Calculated properties

monoclinic As$_{2}$Te$_{3}$ (space group P2$_{1}$/c, monoclinic)
functional: the study of doping limits (r²SCAN+rVV10, against HSE06's band edges)
n-type doping limit below the conduction-band bottom: 0.11 eV

orthorhombic AlAsO$_{3}$ (space group Pnma, orthorhombic)
functional: rev-vdW-DF2
volume: 9.9 Å³ per atom

tetragonal Tm$_{2}$TeO$_{6}$ (space group P4$_{2}$/mnm, tetragonal)
functional: HSE06 hybrid DFT
remark: 4f levels left out
computed band gap: 4.80 eV

tetragonal AlCd$_{2}$AgS$_{4}$ (space group I$\bar{4}$2m, tetragonal)
functional: r2SCAN meta-GGA
binding energy of a hydrogen-like donor: 42.9 meV
orbital radius of a hydrogen-like donor: 19.8 Å
static permittivity that screens a point charge: 8.5